Simulation summary

When a Hf_{Ni} center in fluorite-type nickel disilicide is calculated with DFT (r2SCAN) (remark: not checked against measurements), the trace of the relaxation volume tensor is 23.3 Å^3, the biaxial strain coefficient of the formation energy, (001) plane, tensile strain positive is -144 meV/% and the strain derivative of the defect formation energy under uniaxial tension along [100] is -43 meV/%.

We ran hybrid DFT (HSE06) on a Fe_{Ga} center in gallium(III) nitride (lowest-energy configuration for each charge state) (remark: not checked against measurements) and found that its relaxation volume of the defect with charge -1, electron chemical potential at the VBM is 3.1 Å^3, its defect relaxation volume in charge state -1 at E_F = E_CBM is -3.0 Å^3, its change in formation energy per unit tensile biaxial strain in the (001) plane for charge state -1 with the Fermi level at the valence band maximum is -39 meV/%, its strain derivative of the defect formation energy for uniaxial stress along [100] (tensile strain positive), charge state -1, E_F at the VBM, minimum over defect orientations is -17 meV/% and its max. dE_f/dε over orientations (uniaxial stress ∥ [100], tensile ε > 0, q = -1, E_F = E_VBM) is -5 meV/%.

When interstitial Sb in beta-Si3N4 in P63/m (in the lowest form on its migration path) is calculated with DFT (r2SCAN) (remark: not checked against measurements), the relaxation volume of the defect with charge +1, electron chemical potential at the VBM is 8.0 Å^3 and the defect relaxation volume in charge state +1 at E_F = E_CBM is 10.3 Å^3.

When a Hg_{C} center in cubic diamond (carbon) (lowest-energy configuration for each charge state) is calculated with hybrid DFT (HSE06), the relaxation volume of the defect with charge -1, electron chemical potential at the VBM is 17.0 Å^3, the defect relaxation volume in charge state -1 at E_F = E_CBM is 16.1 Å^3, the change in formation energy per unit tensile biaxial strain in the (001) plane for charge state -1 with the Fermi level at the valence band maximum is -879 meV/%, the strain derivative of the defect formation energy for uniaxial stress along [110] (tensile strain positive), charge state -1, E_F at the VBM, minimum over defect orientations is -482 meV/% and the max. dE_f/dε over orientations (uniaxial stress ∥ [110], tensile ε > 0, q = -1, E_F = E_VBM) is -387 meV/%.